Relaxed structures from a DFT study of Sb substituting for Si at the metastable form of the coincidence interface of tetragonal MoSi2(110) with O-terminated α-quartz SiO2(0001)

They can include metastable forms and reference structures, such as a clean host or a free molecule. Learned potentials proposed many of the starting structures, and made any amorphous part.

A periodic cell (Mo47O84SbSi128), relaxed in r2SCAN with the first 48 atoms held:
260
Lattice="13.5521 0 0 6.7438 11.755 0 -0.3492 -0.0214 22.9423" pbc="T T T"
Si 16.511 5.204 0.283
Si 14.201 8.97 0.311
Si 11.928 5.315 0.405
Si 16.348 10.415 0.366
Si 7.39 2.471 0.475
Si 7.372 5.053 0.524
Si 7.349 10.39 0.49
Si 11.913 10.464 0.505
Si 9.685 6.475 0.552
Si 2.932 2.704 0.697
Mo 14.153 3.912 0.733
Mo 16.514 7.814 0.707
Mo 9.684 11.626 0.666
Mo 9.665 3.846 0.772
Si 14.214 6.468 0.814
Mo 7.365 7.794 0.77
Mo 11.899 7.837 0.845
Mo 18.674 11.575 0.752
Mo 14.141 11.664 0.805
Si 5.2 1.276 0.875
Si 9.543 1.252 0.949
Mo 5.162 3.832 0.851
Si 5.188 6.374 0.884
Si 9.77 9.127 0.893
Si 18.676 9.068 0.992
Si 13.552 1.611 1.136
Si 11.629 4.915 20.429
Si 16.412 6.561 20.674
Si 6.897 3.696 20.789
Si 12.889 10.057 20.752
Si 10.749 0.169 20.889
Si 2.037 1.526 20.91
O 11.441 3.391 20.943
Si 7.869 8.209 20.998
O 2.691 5.187 21.535
O 13.506 8.804 21.571
O 2.252 0.127 21.681
O 7.321 2.45 21.734
O 11.479 5.898 21.707
O 16.265 7.817 21.652
O 6.627 4.956 21.784
O 17.121 10.687 21.896
O 12.354 11.065 21.929
O 11.217 1.247 22.045
O 7.086 9.258 22.014
O 1.825 2.641 22.101
O 8.364 7.029 22.054
Si 11.406 2.902 22.54
Mo 1.799 1.875 2.916
Si 8.573 3.195 2.938
Si 10.805 4.493 2.884
Si 15.308 4.519 2.924
Si 15.35 7.138 2.945
Si 13.057 8.444 2.942
Si 8.552 11.028 2.923
Si 13.067 11.011 2.932
Si 17.549 11.028 2.908
Si 8.529 0.544 3.039
Si 4.028 0.555 2.978
Mo 6.289 1.877 3.044
Mo 10.833 1.863 3.017
Si 4.046 3.218 2.994
Si 13.048 3.298 2.957
Si 6.3 4.471 2.955
Mo 4.032 5.823 3.04
Mo 8.554 5.817 2.965
Mo 13.07 5.831 2.991
Si 6.309 7.106 3
Si 10.816 7.122 2.965
Si 8.514 8.403 2.963
Si 17.53 8.41 3.046
Mo 6.295 9.721 3.042
Mo 15.324 9.722 3.029
Si 13.074 0.465 3.097
Mo 10.785 9.736 3.053
Si 0.675 1.248 5.249
Si 5.185 1.234 5.233
Si 9.721 1.251 5.235
Si 2.895 2.533 5.223
Si 7.436 2.539 5.247
Si 11.944 2.547 5.245
Mo 9.696 3.846 5.235
Mo 14.207 3.834 5.225
Si 7.443 5.154 5.216
Si 11.944 5.154 5.239
Si 5.147 6.449 5.228
Si 9.662 6.439 5.199
Si 14.18 6.452 5.206
Mo 7.416 7.755 5.25
Mo 11.94 7.754 5.245
Si 14.197 9.079 5.213
Si 16.442 10.373 5.193
Mo 9.652 11.706 5.244
Mo 5.166 3.847 5.25
Si 2.901 5.154 5.251
Mo 16.439 7.764 5.28
Si 5.17 9.072 5.25
Si 9.682 9.078 5.252
Si 7.42 10.36 5.262
Si 11.931 10.375 5.254
Mo 14.183 11.673 5.286
Mo 18.706 11.683 5.267
Si 4.042 0.53 7.505
Si 8.58 0.62 7.491
Si 13.061 0.585 7.515
Mo 1.779 1.886 7.507
Mo 6.311 1.899 7.492
Mo 10.818 1.908 7.492
Si 4.056 3.196 7.483
Si 8.592 3.203 7.531
Si 6.297 4.494 7.494
Si 15.332 4.484 7.541
Mo 4.028 5.815 7.491
Mo 8.556 5.778 7.5
Mo 13.08 5.776 7.509
Si 6.296 7.1 7.508
Si 10.801 7.089 7.482
Si 15.316 7.098 7.506
Si 8.534 8.39 7.481
Si 13.009 8.412 7.462
Si 17.598 8.421 7.503
Mo 6.287 9.699 7.491
Mo 10.759 9.697 7.455
Mo 15.335 9.734 7.51
Si 8.528 11.021 7.53
Si 17.594 11.049 7.521
Si 13.072 3.181 7.558
Si 10.818 4.47 7.563
Si 13.04 11.036 7.591
Si 5.138 1.282 9.642
Mo 5.158 3.854 9.625
Mo 7.45 0.029 9.743
Si 0.623 1.246 9.736
Si 2.948 2.46 9.697
Si 7.382 2.587 9.749
Si 7.462 5.109 9.745
Si 9.685 6.431 9.723
Mo 7.442 7.699 9.711
Mo 11.958 7.71 9.712
Mo 16.464 7.833 9.736
Si 9.676 8.999 9.659
Mo 14.205 9.104 9.675
Mo 9.578 11.658 9.744
Mo 18.714 11.734 9.677
Si 9.795 1.281 9.787
Mo 14.313 3.826 9.822
Mo 9.727 3.859 9.834
Si 12.04 5.037 9.781
Si 2.988 5.224 9.765
Si 5.145 6.437 9.752
Si 14.216 6.424 9.774
Si 5.215 9.117 9.79
Si 7.347 10.303 9.779
Si 16.468 10.482 9.787
Mo 11.97 2.436 10.82
Sb 11.898 10.388 10.93
Si 15.494 3.905 11.944
Si 6.688 0.576 12.024
O 9.877 3.724 11.975
Si 7.505 6.783 11.95
Si 16.622 8.71 11.979
Si 8.787 11.263 11.974
Si 12.169 7.466 12.067
O 3.397 3.245 12.414
O 5.419 1.467 12.571
O 12.445 1.966 12.645
O 8.554 5.874 12.805
O 15.541 9.587 12.839
O 7.43 11.707 12.757
O 6.133 6.715 12.869
O 13.462 6.939 12.892
O 17.995 8.834 12.871
O 9.385 10.077 12.914
O 15.16 4.877 13.198
O 11.123 7.97 13.2
O 7.574 0.197 13.331
Si 9.252 4.452 13.263
Si 4.403 2.417 13.408
Si 13.273 0.954 13.604
Si 5.371 7.837 13.756
Si 14.215 5.96 13.942
Si 10.272 9.16 13.897
O 8.072 3.585 14.038
Si 15.093 10.671 13.962
O 5.372 3.409 14.231
O 10.432 4.811 14.333
O 3.421 1.531 14.352
O 12.232 0.079 14.484
O 6.528 8.714 14.467
O 14.302 1.751 14.588
O 11.314 10.141 14.644
O 16.382 11.226 14.73
O 13.077 5.177 14.757
O 15.215 6.863 14.834
O 4.368 7.097 14.775
O 9.213 8.4 14.835
O 14.013 9.933 14.905
Si 6.785 3.53 15.038
Si 2.168 1.764 15.376
Si 11.602 5.035 15.419
Si 7.764 8.629 15.511
Si 17.738 11.642 15.503
Si 12.588 10.139 15.647
Si 16.592 6.982 15.69
O 6.668 4.925 15.842
O 2.329 3.228 16.017
O 6.883 2.267 16.068
O 11.31 6.411 16.229
O 10.72 1.277 16.278
O 7.818 10.023 16.295
O 11.709 3.755 16.398
O 12.592 11.566 16.39
O 2.247 0.614 16.508
O 7.531 7.382 16.477
O 3.241 5.656 16.57
O 16.463 8.313 16.594
O 12.405 8.873 16.613
O 18.066 10.448 16.552
Si 7.176 5.911 17.008
Si 6.457 1.113 17.133
Si 11.171 2.49 17.244
Si 2.579 4.319 17.177
Si 11.856 7.511 17.282
Si 8.415 11.095 17.327
Si 17.261 9.398 17.498
O 8.528 5.267 17.606
O 14.692 4.71 17.8
O 7.8 0.644 17.925
O 5.287 1.647 18.121
O 9.872 2.993 18.069
O 5.984 6.139 18.074
O 13.132 6.899 18.051
O 12.353 1.946 18.216
O 3.614 3.722 18.248
O 10.609 7.956 18.221
O 9.601 10.439 18.219
O 7.162 11.556 18.223
O 16.154 10.239 18.34
O 4.806 8.597 18.389
Si 9.25 4.345 18.708
Si 14.065 5.82 18.803
Si 15.227 11.401 19.004
Si 13.136 0.849 19.113
Si 4.437 2.63 19.099
Si 5.451 7.277 19.101
Si 10.238 9.249 19.127
O 10.472 5.209 19.335
O 15.29 6.596 19.5
O 8.126 3.962 19.788
O 13.115 5.033 19.83
O 11.611 9.719 19.823
O 14.03 10.738 19.846
O 18.791 11.722 19.949
O 9.463 0.517 19.98
O 3.345 1.824 19.989
O 5.513 3.393 20.021
O 4.334 6.574 20.002
O 6.763 7.715 19.953
O 0.657 1.592 20.062
O 9.137 8.823 20.239

A periodic cell (Mo47O84SbSi128), relaxed in r2SCAN with the first 48 atoms held:
260
Lattice="13.5521 0 0 6.7438 11.755 0 -0.3492 -0.0214 22.9423" pbc="T T T"
Si 16.511 5.204 0.283
Si 14.201 8.97 0.311
Si 11.928 5.315 0.405
Si 16.348 10.415 0.366
Si 7.39 2.471 0.475
Si 7.372 5.053 0.524
Si 7.349 10.39 0.49
Si 11.913 10.464 0.505
Si 9.685 6.475 0.552
Si 2.932 2.704 0.697
Mo 14.153 3.912 0.733
Mo 16.514 7.814 0.707
Mo 9.684 11.626 0.666
Mo 9.665 3.846 0.772
Si 14.214 6.468 0.814
Mo 7.365 7.794 0.77
Mo 11.899 7.837 0.845
Mo 18.674 11.575 0.752
Mo 14.141 11.664 0.805
Si 5.2 1.276 0.875
Si 9.543 1.252 0.949
Mo 5.162 3.832 0.851
Si 5.188 6.374 0.884
Si 9.77 9.127 0.893
Si 18.676 9.068 0.992
Si 13.552 1.611 1.136
Si 11.629 4.915 20.429
Si 16.412 6.561 20.674
Si 6.897 3.696 20.789
Si 12.889 10.057 20.752
Si 10.749 0.169 20.889
Si 2.037 1.526 20.91
O 11.441 3.391 20.943
Si 7.869 8.209 20.998
O 2.691 5.187 21.535
O 13.506 8.804 21.571
O 2.252 0.127 21.681
O 7.321 2.45 21.734
O 11.479 5.898 21.707
O 16.265 7.817 21.652
O 6.627 4.956 21.784
O 17.121 10.687 21.896
O 12.354 11.065 21.929
O 11.217 1.247 22.045
O 7.086 9.258 22.014
O 1.825 2.641 22.101
O 8.364 7.029 22.054
Si 11.406 2.902 22.54
Mo 1.798 1.877 2.918
Si 8.575 3.198 2.942
Si 10.805 4.495 2.887
Si 15.307 4.521 2.928
Si 15.35 7.139 2.95
Si 13.059 8.446 2.946
Si 8.549 11.029 2.919
Si 13.068 11.012 2.933
Si 17.546 11.027 2.921
Si 8.532 0.544 3.039
Si 4.027 0.555 2.972
Mo 6.289 1.883 3.043
Mo 10.833 1.865 3.021
Si 4.047 3.221 2.996
Si 13.047 3.3 2.959
Si 6.302 4.474 2.957
Mo 4.033 5.824 3.045
Mo 8.555 5.819 2.971
Mo 13.072 5.834 2.994
Si 6.31 7.107 3.007
Si 10.82 7.124 2.974
Si 8.512 8.402 2.964
Si 17.531 8.412 3.049
Mo 6.293 9.72 3.044
Mo 15.324 9.721 3.047
Si 13.068 0.465 3.099
Mo 10.786 9.738 3.051
Si 5.192 1.238 5.216
Si 0.669 1.25 5.246
Si 9.721 1.252 5.237
Si 2.894 2.538 5.223
Mo 9.697 3.849 5.247
Mo 14.203 3.841 5.229
Si 7.447 5.157 5.223
Si 11.944 5.16 5.243
Si 9.665 6.442 5.214
Si 5.15 6.45 5.238
Si 14.178 6.459 5.218
Si 9.681 9.07 5.23
Si 14.202 9.084 5.231
Si 16.43 10.371 5.245
Mo 9.652 11.7 5.238
Si 7.44 2.545 5.254
Si 11.943 2.55 5.253
Mo 5.17 3.848 5.258
Si 2.9 5.158 5.256
Mo 7.42 7.756 5.264
Mo 11.939 7.758 5.255
Mo 16.445 7.768 5.287
Si 5.166 9.072 5.255
Si 7.415 10.357 5.263
Si 11.931 10.368 5.261
Mo 14.188 11.685 5.274
Mo 18.701 11.683 5.276
Si 4.043 0.573 7.453
Si 8.578 0.605 7.494
Si 13.056 0.585 7.527
Mo 1.77 1.899 7.486
Mo 6.321 1.89 7.503
Mo 10.818 1.905 7.507
Si 4.055 3.206 7.487
Si 8.593 3.205 7.544
Si 6.298 4.493 7.511
Si 15.329 4.488 7.549
Mo 4.03 5.813 7.502
Mo 8.565 5.793 7.523
Mo 13.075 5.793 7.524
Si 6.3 7.103 7.523
Si 10.823 7.111 7.479
Si 15.32 7.127 7.492
Si 8.547 8.401 7.524
Si 13.089 8.43 7.539
Si 17.588 8.418 7.525
Mo 6.284 9.701 7.493
Mo 10.802 9.705 7.484
Si 8.53 11.017 7.494
Si 13.053 11.032 7.524
Si 17.591 11.047 7.533
Si 13.067 3.187 7.571
Si 10.823 4.477 7.575
Mo 15.294 9.728 7.573
Mo 5.154 3.843 9.641
Mo 9.624 11.652 9.616
Si 0.638 1.215 9.724
Si 5.113 1.248 9.658
Si 2.939 2.443 9.671
Si 9.706 6.465 9.722
Si 14.237 6.477 9.713
Mo 7.439 7.712 9.73
Mo 12.012 7.785 9.743
Mo 16.423 7.841 9.735
Si 16.42 10.473 9.72
Mo 14.116 11.703 9.743
Mo 18.722 11.714 9.703
Si 9.811 1.29 9.782
Si 7.376 2.577 9.778
Mo 14.308 3.808 9.84
Mo 9.733 3.867 9.832
Si 7.468 5.109 9.763
Si 12.053 5.07 9.808
Si 2.982 5.212 9.795
Si 5.131 6.436 9.767
Si 5.226 9.112 9.795
Si 9.703 9.063 9.82
Si 7.4 10.317 9.754
Si 11.857 10.379 9.759
Mo 14.205 9.144 10.422
Mo 11.994 2.472 10.82
Si 6.699 0.549 11.959
O 9.918 3.73 11.963
Si 15.546 3.819 11.954
Si 7.525 6.757 11.955
Si 16.658 8.648 11.969
Si 12.338 7.428 12.072
Sb 9.221 11.542 12.266
O 3.44 3.099 12.386
O 5.339 1.221 12.596
O 12.419 1.933 12.624
O 9.562 9.571 12.557
O 7.198 11.512 12.585
O 15.475 9.591 12.681
O 8.579 5.867 12.83
O 13.636 6.751 12.778
O 6.142 6.705 12.86
O 17.94 8.786 12.967
O 7.608 0.218 13.27
Si 9.34 4.467 13.267
O 15.244 4.705 13.281
O 11.364 7.764 13.328
Si 4.488 2.364 13.413
Si 13.276 0.856 13.517
Si 5.426 7.825 13.788
Si 10.385 8.979 13.797
Si 14.331 5.87 13.942
Si 15.103 10.671 13.882
O 5.596 3.383 13.986
O 8.24 3.583 14.127
O 10.567 4.852 14.263
O 0.895 1.638 14.378
O 6.622 8.722 14.402
O 12.257 0.12 14.547
O 11.368 10.112 14.454
O 3.619 1.734 14.615
O 16.431 11.164 14.617
O 15.357 6.847 14.727
O 13.179 5.211 14.841
O 14.035 9.932 14.834
O 4.508 7.087 14.886
O 9.317 8.395 14.852
Si 6.871 3.48 14.999
Si 2.176 1.744 15.372
Si 11.675 5.008 15.421
Si 7.837 8.581 15.472
Si 12.579 10.109 15.542
Si 17.727 11.61 15.489
Si 16.666 6.924 15.692
O 6.636 4.823 15.865
O 6.865 2.184 15.992
O 2.078 3.164 16.112
O 10.642 1.208 16.308
O 11.722 3.663 16.318
O 11.323 6.32 16.303
O 7.554 7.279 16.345
O 12.564 11.506 16.346
O 2.217 0.537 16.443
O 7.836 9.914 16.355
O 3.243 5.543 16.494
O 12.365 8.819 16.468
O 18.028 10.386 16.511
O 16.466 8.218 16.64
Si 7.163 5.864 16.976
Si 6.431 1.06 17.089
Si 11.155 2.446 17.218
Si 2.514 4.279 17.183
Si 11.846 7.51 17.261
Si 8.405 11.056 17.323
Si 17.246 9.358 17.497
O 8.51 5.245 17.609
O 14.675 4.786 17.817
O 7.775 0.602 17.893
O 5.981 6.166 18.037
O 5.275 1.623 18.084
O 9.881 2.999 18.052
O 13.13 6.987 18.085
O 12.342 1.915 18.193
O 3.577 3.674 18.227
O 10.6 7.992 18.183
O 9.603 10.471 18.248
O 7.148 11.537 18.203
O 16.134 10.211 18.318
O 4.809 8.609 18.409
Si 9.253 4.339 18.708
Si 14.05 5.885 18.82
Si 15.222 11.384 18.985
Si 13.137 0.835 19.101
Si 4.438 2.608 19.08
Si 5.453 7.276 19.097
Si 10.236 9.259 19.124
O 10.472 5.209 19.334
O 15.28 6.641 19.52
O 8.142 3.955 19.804
O 13.109 5.065 19.831
O 11.613 9.711 19.825
O 14.031 10.737 19.849
O 9.471 0.498 19.954
O 0.669 1.585 20.04
O 3.361 1.816 20.004
O 5.53 3.384 19.982
O 4.33 6.561 19.986
O 6.762 7.701 19.958
O 18.799 11.72 19.959
O 9.138 8.814 20.232

A periodic cell (Mo47O84SbSi128), relaxed in r2SCAN with the first 48 atoms held:
260
Lattice="13.5521 0 0 6.7438 11.755 0 -0.3492 -0.0214 22.9423" pbc="T T T"
Si 16.511 5.204 0.283
Si 14.201 8.97 0.311
Si 11.928 5.315 0.405
Si 16.348 10.415 0.366
Si 7.39 2.471 0.475
Si 7.372 5.053 0.524
Si 7.349 10.39 0.49
Si 11.913 10.464 0.505
Si 9.685 6.475 0.552
Si 2.932 2.704 0.697
Mo 14.153 3.912 0.733
Mo 16.514 7.814 0.707
Mo 9.684 11.626 0.666
Mo 9.665 3.846 0.772
Si 14.214 6.468 0.814
Mo 7.365 7.794 0.77
Mo 11.899 7.837 0.845
Mo 18.674 11.575 0.752
Mo 14.141 11.664 0.805
Si 5.2 1.276 0.875
Si 9.543 1.252 0.949
Mo 5.162 3.832 0.851
Si 5.188 6.374 0.884
Si 9.77 9.127 0.893
Si 18.676 9.068 0.992
Si 13.552 1.611 1.136
Si 11.629 4.915 20.429
Si 16.412 6.561 20.674
Si 6.897 3.696 20.789
Si 12.889 10.057 20.752
Si 10.749 0.169 20.889
Si 2.037 1.526 20.91
O 11.441 3.391 20.943
Si 7.869 8.209 20.998
O 2.691 5.187 21.535
O 13.506 8.804 21.571
O 2.252 0.127 21.681
O 7.321 2.45 21.734
O 11.479 5.898 21.707
O 16.265 7.817 21.652
O 6.627 4.956 21.784
O 17.121 10.687 21.896
O 12.354 11.065 21.929
O 11.217 1.247 22.045
O 7.086 9.258 22.014
O 1.825 2.641 22.101
O 8.364 7.029 22.054
Si 11.406 2.902 22.54
Mo 1.792 1.881 2.914
Si 8.569 3.201 2.942
Si 10.799 4.498 2.89
Si 15.3 4.523 2.928
Si 15.342 7.14 2.95
Si 13.052 8.448 2.943
Si 8.544 11.031 2.917
Si 13.061 11.016 2.932
Si 17.54 11.03 2.917
Si 8.526 0.548 3.034
Si 4.021 0.558 2.971
Mo 6.281 1.887 3.037
Mo 10.827 1.87 3.016
Si 4.039 3.224 2.993
Si 13.04 3.302 2.96
Si 6.295 4.477 2.955
Mo 4.027 5.824 3.038
Mo 8.55 5.821 2.967
Mo 13.063 5.837 2.995
Si 6.303 7.11 3.003
Si 10.814 7.125 2.976
Si 8.508 8.405 2.962
Si 17.524 8.415 3.042
Mo 6.289 9.723 3.038
Mo 10.781 9.738 3.048
Mo 15.317 9.724 3.034
Si 13.065 0.468 3.094
Si 5.176 1.243 5.21
Si 0.661 1.256 5.241
Si 9.707 1.258 5.232
Si 2.882 2.544 5.221
Mo 14.19 3.846 5.23
Mo 9.682 3.857 5.243
Si 7.433 5.16 5.216
Si 9.655 6.447 5.216
Si 5.139 6.456 5.23
Si 14.161 6.46 5.232
Si 5.155 9.078 5.244
Si 9.669 9.076 5.224
Si 14.185 9.087 5.214
Si 16.419 10.376 5.242
Mo 9.64 11.706 5.231
Si 7.426 2.549 5.251
Si 11.932 2.555 5.258
Mo 5.157 3.851 5.253
Si 2.888 5.162 5.252
Si 11.933 5.164 5.253
Mo 7.41 7.759 5.253
Mo 11.927 7.763 5.259
Mo 16.435 7.764 5.266
Si 7.405 10.364 5.259
Si 11.919 10.374 5.254
Mo 14.166 11.697 5.253
Mo 18.694 11.69 5.256
Si 4.025 0.578 7.451
Si 8.557 0.598 7.481
Si 13.042 0.596 7.508
Mo 1.768 1.896 7.484
Mo 6.296 1.891 7.5
Mo 10.793 1.91 7.489
Si 4.039 3.216 7.484
Si 8.563 3.206 7.536
Si 6.276 4.501 7.5
Mo 4.019 5.83 7.49
Mo 8.539 5.798 7.508
Mo 13.065 5.795 7.548
Si 6.28 7.112 7.511
Si 10.812 7.106 7.482
Si 15.325 7.16 7.461
Si 8.533 8.408 7.507
Si 17.575 8.437 7.513
Mo 6.276 9.701 7.474
Mo 10.775 9.732 7.476
Mo 15.314 9.753 7.476
Si 8.509 11.026 7.501
Si 13.052 11.037 7.507
Si 17.568 11.052 7.491
Si 13.052 3.196 7.589
Si 10.795 4.466 7.601
Si 15.319 4.5 7.559
Si 13.073 8.462 7.564
Mo 5.134 3.858 9.637
Si 14.276 6.653 9.626
Si 0.623 1.254 9.711
Si 5.099 1.258 9.669
Si 2.942 2.452 9.678
Si 7.412 5.126 9.747
Si 9.631 6.502 9.695
Mo 7.418 7.723 9.722
Mo 11.965 7.827 9.695
Mo 16.423 7.883 9.737
Si 11.844 10.395 9.73
Si 16.371 10.471 9.678
Mo 9.579 11.659 9.673
Mo 14.092 11.708 9.741
Mo 18.69 11.734 9.666
Si 9.743 1.284 9.75
Si 7.336 2.58 9.773
Mo 14.375 3.803 9.84
Si 2.964 5.248 9.782
Si 5.104 6.469 9.76
Si 5.197 9.137 9.795
Si 9.694 9.057 9.773
Si 7.331 10.326 9.751
Mo 9.631 3.843 9.86
Sb 12.047 5.118 10.242
Mo 14.111 9.201 10.618
Mo 11.983 2.223 10.821
Si 15.594 3.89 11.932
Si 8.895 11.315 11.929
Si 6.701 0.521 11.963
O 9.665 3.751 11.969
Si 7.471 6.812 11.965
Si 16.683 8.718 11.951
Si 12.554 7.93 12.13
O 3.481 3.182 12.378
O 5.343 1.227 12.561
O 12.483 1.898 12.652
O 15.506 9.653 12.679
O 9.567 10.165 12.84
O 7.542 11.707 12.76
O 8.511 5.946 12.876
O 6.074 6.728 12.852
O 13.57 6.87 12.861
O 17.947 8.844 12.97
O 15.238 4.804 13.225
O 11.346 8.153 13.207
O 7.617 0.262 13.287
Si 9.214 4.513 13.293
Si 4.433 2.307 13.382
Si 13.335 0.902 13.609
Si 5.39 7.85 13.796
Si 14.289 5.92 13.934
Si 10.39 9.263 13.877
Si 15.114 10.712 13.889
O 5.454 3.284 14.151
O 8.115 3.638 14.153
O 10.493 4.842 14.255
O 3.418 1.505 14.357
O 6.599 8.729 14.415
O 12.3 0.014 14.485
O 14.311 1.739 14.607
O 16.446 11.194 14.625
O 11.355 10.276 14.684
O 13.141 5.169 14.771
O 15.298 6.839 14.811
O 9.294 8.479 14.757
O 14.052 9.967 14.844
O 4.451 7.129 14.884
Si 6.786 3.497 15.064
Si 2.178 1.742 15.39
Si 11.64 5.028 15.375
Si 7.842 8.607 15.453
Si 17.768 11.612 15.465
Si 12.649 10.149 15.647
Si 16.63 6.971 15.727
O 6.557 4.867 15.886
O 2.348 3.196 16.046
O 6.89 2.235 16.085
O 10.732 1.249 16.234
O 11.326 6.382 16.216
O 11.704 3.726 16.335
O 7.625 7.284 16.317
O 7.847 9.94 16.341
O 2.247 0.572 16.501
O 12.461 8.823 16.524
O 18.046 10.418 16.524
O 12.685 11.514 16.486
O 3.262 5.631 16.587
O 16.442 8.288 16.645
Si 7.169 5.892 16.969
Si 6.477 1.112 17.179
Si 11.177 2.472 17.201
Si 2.58 4.305 17.192
Si 11.877 7.5 17.244
Si 8.417 11.064 17.336
Si 17.245 9.403 17.509
O 8.501 5.223 17.589
O 14.69 4.708 17.797
O 7.826 0.711 17.986
O 9.889 2.983 18.041
O 5.999 6.229 18.028
O 13.137 6.901 18.048
O 5.277 1.643 18.13
O 12.36 1.932 18.178
O 10.63 7.982 18.169
O 9.608 10.452 18.248
O 7.152 11.535 18.21
O 3.603 3.719 18.278
O 16.147 10.27 18.333
O 4.794 8.64 18.424
Si 9.25 4.324 18.695
Si 14.065 5.82 18.801
Si 15.228 11.42 19.026
Si 13.137 0.844 19.095
Si 4.436 2.626 19.112
Si 5.444 7.306 19.102
Si 10.247 9.24 19.119
O 10.467 5.197 19.33
O 15.287 6.594 19.503
O 8.131 3.944 19.785
O 13.113 5.033 19.827
O 11.616 9.702 19.826
O 14.025 10.74 19.843
O 18.785 11.731 19.939
O 9.457 0.529 20.006
O 0.666 1.585 20.042
O 3.355 1.816 20.006
O 5.515 3.398 20.021
O 4.329 6.573 19.983
O 6.752 7.722 19.966
O 9.144 8.79 20.221
